Computed values

With GGA-PBE, we obtain for Pb substituting for Ga in GaAlO3 in R-3 (1 in 8) (remark: doubtful) a substitution energy of 4.41 eV.

With PET-OMat-S (machine-learned potential), we obtain for antimony replacing sulfur (Sb_S) in Zn2SSe in R3m (1-in-7 replacement) a substitution energy of 2.51 eV.

Calculations on nitrogen replacing oxygen (N_O) (site 1 of 4) in scandium aluminum tantalum oxide ScAlTa2O8 in Imm2 (1-in-24 replacement) with GGA-PBE yield a substitution energy of 5.22 eV.

With WC, we obtain for calcium replacing lutetium (Ca_Lu) in lutetium yttrium oxide LuYO3 in P3m1 (1-in-6 replacement) (remark: doubtful: it includes the strain energy of another functional's geometry) a substitution energy of 4.18 eV.

With PET-MAD-S 1.6 (machine-learned potential), we obtain for arsenic replacing germanium (As_Ge) (site 2 of 6) in Ge3Si2 in P1 (1-in-18 replacement) a substitution energy of 0.33 eV.

Calculations on lead replacing arsenic (Pb_As) in RuSbAs in Pmn21 (at a (010) biaxial strain of -1% (ordered structure's axes), site fraction 1/8) with PET-OMat-S (machine-learned potential) yield a substitution energy of 1.67 eV.

Calculations on carbon replacing nitrogen (C_N) in hafnium tantalum nitride HfTaN2 in P-6m2 (1-in-18 replacement) with SevenNet-0 (machine-learned potential) yield a substitution energy of 1.28 eV.

Calculations on tantalum replacing tungsten (Ta_W) (site 1 of 4) in W4S7Se in P3m1 (1-in-16 replacement) with PET-OMat-S+D3(BJ) (machine-learned potential) yield a substitution energy of -0.83 eV.